Simulation summary

According to HISS+SOC, Si3GeO8 [No. 148] has a computed minimum direct band gap of 6.079 eV.
At the HSE06 level, RbAg2PS4 [No. 121] (in the unit cell of Na2RbPS4) shows a computed band gap of 1.9 eV.
According to MACE-MPA-0 (machine-learned potential), Ag2ZnSn [I-4m2] (remark: without LO-TO splitting) has a highest optical phonon frequency at Γ of 119 1/cm.
According to r2SCAN, Mo4W5 [No. 139] has a lowest optical-branch frequency at the BZ center (negative for an imaginary mode) of 119.9 1/cm.
At the rev-vdW-DF2 level, Ga4AlAsSb4 [R3m] (remark: doubtful: it includes the strain energy of another functional's geometry) shows a ΔH_f of -0.2 eV/atom.
At the r2SCAN level, Sn2NiRuTa2 [No. 122] shows an average volume per atom of 19 A^3/atom.
At the PET-MAD-S 1.6 (machine-learned potential) level, CsAcTeSe [R3m] shows a ΔH_f of -1.9 eV/atom.
At the HSEsol level, Nb2Zr2CN [No. 10] shows a DOS within ~0.2 eV of E_F of 0.288 states/eV per atom.
According to r2SCAN, TlZrS2Cl [P21/m] has a frequency of the highest optical mode at Γ in the computed cell of 326.9 1/cm.
At the r2SCAN level, Y2AsN [No. 123] shows a lowest optical-branch frequency at the BZ center (negative for an imaginary mode) of -187.6 1/cm.
According to HISS, BeZnSnPbSb4 [I-4] (remark: doubtful) has a computed band gap of 0.3 eV.
According to r²SCAN+SOC, Cs4Sr4AsPBi2 [No. 107] has an average volume per atom of 45 A^3/atom.
According to r2SCAN, Ac4N2O2BrCl [No. 8] has a computed band gap of 2.0 eV.
At the PBEsol level, Hf3As4 [No. 220] shows a DOS within ~0.4 eV of E_F of 0.211 states/eV per atom.
According to r²SCAN+SOC, CuAl2-type NiTa2 ((001) in-plane biaxial strain of +1.5%) has a DOS within ~0.2 eV of E_F of 0.867 states/eV per atom, a strain energy of 9.602 meV per atom and a mean in-plane stress σ_∥ (positive = tensile) of 6.458 GPa.
At the r2SCAN level, Be7CdS5Se3 [No. 156] ((0001) in-plane biaxial strain of +1%) shows a (0001) out-of-plane strain of -0.390 %.